When Bi₂K₈Te (Immm, No. 71) is calculated with hybrid DFT (HSE06), the calculated least direct gap is 0.79 eV, the calculated band gap with spin-orbit coupling is 0.36 eV and the calculated least direct gap with spin-orbit coupling is 0.43 eV.